Task: estimate the optB88-vdW//rev-vdW-DF2 result for the reaction Co(Me-amd)2* → Co(CH3NC(CH3)NCH2)(Me-amd)* + H* on Co/Si-terminated CoSi(100) precovered with 5.1 CH3 per nm² (1.56 nm² cell, Me-amd: N,N'-dimethylacetamidinate) (remark: the same calculation in rev-vdW-DF2 missed its lab check on clean surfaces' barriers; the clean surface was searched harder than the layer; it binds differently on the clean surface).
Answer: transition-state destabilization relative to the clean surface, both energies referenced to the gas (positive = less stable) 1.95 eV

Task: estimate the optB88-vdW//rev-vdW-DF2 result for the reaction MoCl5* → MoCl4* + Cl* on Mo(321) precovered with 10.8 NH per nm² (1.11 nm² cell) (remark: the same calculation in rev-vdW-DF2 missed its lab check on clean surfaces' barriers; the saddle has no imaginary mode on a rigid slab; the layer rearranges into a higher form than its reference, and a lower one may exist; the clean surface's value is doubtful).
Answer: transition-state destabilization relative to the clean surface, both energies referenced to the gas (positive = less stable) 3.52 eV

Task: estimate the r2SCAN+rVV10//rev-vdW-DF2 result for the reaction CH3CH(CH3)OH* → CH3CH(CH3)O* + H* on Rh(111) precovered with 1.9 acac per nm² (1.57 nm² cell, acac: acetylacetonate) (remark: the same calculation in rev-vdW-DF2 missed its lab check on clean surfaces' barriers; the barrier may be too high, as the path starts above the reactants' lowest state; the slab's lower magnetic state isn't used; the clean surface's cell may differ in width).
Answer: transition-state destabilization relative to the clean surface, both energies referenced to the gas (positive = less stable) 0.05 eV

Q: What does RPBE//rev-vdW-DF2 give for the reaction Ir(hfac)(CO)2* → Ir(CO)2* + hfac* on Ir(111) precovered with 5.0 O per nm² (1.61 nm² cell, hfac: hexafluoroacetylacetonate) (remark: the barrier may be far too high, as the path may not begin at the reactant's lowest pose; DFT didn't follow the whole path; the clean surface's value is doubtful)?
A: The transition-state destabilization relative to the clean surface, both energies referenced to the gas (positive = less stable) is 1.21 eV.

Q: What does r2SCAN+rVV10//rev-vdW-DF2 give for the reaction CH3CH2OH* → CH2CH2OH* + H* on Ru(0001) precovered with 1.3 dmbd per nm² (1.59 nm² cell, dmbd: 2,3-dimethylbutadiene) (remark: the same calculation in rev-vdW-DF2 missed its lab check on clean surfaces' barriers; the clean surface's cell may differ in width)?
A: The transition-state destabilization relative to the clean surface, both energies referenced to the gas (positive = less stable) is 0.21 eV.

Task: estimate the rev-vdW-DF2 result for the reaction Ti(N(CH3)2)2Cl2* → Ti(CH3NCH2)(N(CH3)2)Cl2* + H* on Si-terminated C54-TiSi2(111) precovered with 8.8 Si per nm² (surface cell area 1.36 nm²) (remark: this method missed its lab check on clean surfaces' barriers; it binds differently on the clean surface).
Answer: transition-state destabilization relative to the clean surface, both energies referenced to the gas (positive = less stable) 0.61 eV

Task: estimate the optB88-vdW//rev-vdW-DF2 result for the reaction Si3H8* → SiH3SiH2SiH2* + H* on Si-terminated NbSi2(10-12) precovered with 7.8 CH3O per nm² (1.53 nm² cell) (remark: the same calculation in rev-vdW-DF2 missed its lab check on clean surfaces' barriers; the barrier may be too high, as the path starts above the reactants' lowest state; the surface itself rearranges; the layer rearranges into a higher form than its reference, and a lower one may exist; it binds differently on the clean surface).
Answer: transition-state destabilization relative to the clean surface, both energies referenced to the gas (positive = less stable) 2.46 eV